## V_O–2H complex near the Al₂SiO₅/GaN(0001) interface, 0.8 Å deep in a-Al₂SiO₅ on Ga-face GaN (0001), interface 1
HSE06 hybrid DFT results
remark: one site in one model; a lower structure may be missing; the passivant doesn't stay bonded at the defect; its depth differs with its charge; not checked against measurements
binding energy (positive if bound) relative to 2 separate atoms of interstitial H 2.8 Å into the amorphous Al2SiO5 (Fermi level at the VBM of GaN): -2.49 eV